Computed values

Ba2CuAlF9 (P21) was studied in HSE06, where its calculated minimum direct band gap equals 4.38 eV.

Within HSE06, C28H22Cl2CuN6O2S2 (P-1) is found to have a calculated minimum direct band gap of 3.34 eV.

Within r²SCAN, CuMgPdF6 (P42nm) is found to have a calculated minimum direct band gap of 0.90 eV.

Within GW (G0W0 from r²SCAN), Sr3Sn2O7 (I4/mmm) is found to have a calculated minimum direct band gap of 5.03 eV, a Z(VBM) of 0.77, a quasiparticle weight at the conduction band minimum of 0.84, a calculated band gap with SOC of 4.57 eV and a calculated spin-orbit-corrected direct band-gap energy of 5.02 eV.

Within HSE06, C14H16N2 (P2_1/c) is found to have a calculated minimum direct band gap of 4.04 eV and a calculated band gap with SOC of 4.02 eV.

Li2PtI6 (R-3) was studied in r²SCAN+rVV10, where its calculated minimum direct band gap equals 1.50 eV and its calculated band gap with SOC equals 0.96 eV.

Within HSE06, Cs2KLuF6 (I4/m) is found to have a calculated minimum direct band gap of 8.52 eV, a calculated band gap with SOC of 8.32 eV and a calculated spin-orbit-corrected direct band-gap energy of 8.32 eV.

Within HSE06, Rb5KCl6 (C2/m) is found to have a calculated minimum direct band gap of 6.38 eV and a calculated band gap with SOC of 6.34 eV.